Computed values

Ru2 cluster on H-terminated Si(110) (one H per top Si atom) (lowest form found, including any reaction with the surface) was studied in HSE06+D3(BJ)//r2SCAN+rVV10 (remark: the same calculation in r2SCAN+rVV10 missed its lab check; it reacts with the surface, and a lower structure may well be missing), where its cluster binding energy per atom vs. separated adatoms on the surface (positive = bound) equals 0.58 eV and its energy released per atom on forming the adsorbed cluster from free gas-phase atoms (positive if exothermic) equals 4.56 eV.
Within PBEsol, Ru_6 on TiN(111) whose next N layer is fully replaced by NH (lowest form found, unreacted with the surface) (remark: the same calculation in r2SCAN+rVV10 missed its lab check; rests on an intact structure that is metastable against reacting with the surface; an idealized termination) is found to have a cluster binding energy per atom vs. separated adatoms on the surface (positive = bound) of 0.57 eV, an energy cost of splitting off one atom as an isolated adatom of 1.61 eV, an excess energy per atom relative to the bulk metal of 2.75 eV, an energy released per atom on forming the adsorbed cluster from free gas-phase atoms (positive if exothermic) of 5.02 eV and a binding energy relative to separate adsorbed clusters of 4 and 2 atoms (positive if bound) of 3.36 eV.
Within rev-vdW-DF2, a 5-atom Rh cluster on α-cristobalite SiO2(101) with 4.9 Si-CH3 per nm² (lowest form found, unreacted with the surface) (remark: the same calculation in r2SCAN+rVV10 missed its lab check; an atom lies within the surface; rests on an intact structure that is metastable against reacting with the surface) is found to have a cluster binding energy per atom vs. separated adatoms on the surface (positive = bound) of 1.61 eV and an energy cost of splitting off one atom as an isolated adatom of 2.15 eV.
Within rev-vdW-DF2, Pd_2 on clean α-Al2O3(0001) (lowest form found, unreacted with the surface) (remark: the same calculation in r2SCAN+rVV10 missed its lab check; the flat form isn't level) is found to have a cluster binding energy per atom vs. separated adatoms on the surface (positive = bound) of 0.34 eV, an energy cost of splitting off one atom as an isolated adatom of 0.69 eV, an excess energy per atom relative to the bulk metal of 2.07 eV and an energy released per atom on forming the adsorbed cluster from free gas-phase atoms (positive if exothermic) of 1.96 eV.
Pt_2 on Ru(0001)-(2×2)-O (0.25 ML, hcp sites) (lowest form found, unreacted with the surface) was studied in r2SCAN+rVV10 (remark: this method missed its lab check; rests on an intact structure that is metastable against reacting with the surface; the slab's magnetism may be an artefact), where its cluster binding energy per atom vs. separated adatoms on the surface (positive = bound) equals 0.13 eV, its energy cost of splitting off one atom as an isolated adatom equals 0.26 eV, its excess energy per atom relative to the bulk metal equals 1.09 eV and its energy released per atom on forming the adsorbed cluster from free gas-phase atoms (positive if exothermic) equals 5.02 eV.
a 4-atom Ag cluster on θ-TaN(0001), with a full layer of NH in the places of the next N (lowest form found, unreacted with the surface) was studied in RPBE (remark: the same calculation in r2SCAN+rVV10 missed its lab check; a larger cell may hold a lower, longer shape; an idealized termination), where its cluster binding energy per atom vs. separated adatoms on the surface (positive = bound) equals 0.84 eV, its energy cost of splitting off one atom as an isolated adatom equals 1.26 eV, its excess energy per atom relative to the bulk metal equals 1.00 eV, its energy released per atom on forming the adsorbed cluster from free gas-phase atoms (positive if exothermic) equals 1.01 eV and its binding energy relative to separate adsorbed clusters of 2 and 2 atoms (positive if bound) equals 0.77 eV.